First-principles data

crystal	symmetry	system	method	result
Pt₅Pd₃Cr₂	Pm, #6	FM state	PBEsol	average volume per atom 14.4 A^3/atom
Ti₄C₂TeSe	P6̄m2, #187	-	SevenNet-l3i5 (machine-learned potential)	Voigt–Reuss–Hill shear modulus 50.66 GPa; modulus of elasticity (Hill average) 135.5 GPa; elastic modulus C11 207.2 GPa; elastic modulus C12 95.41 GPa; elastic modulus C13 105.8 GPa; elastic modulus C33 221.2 GPa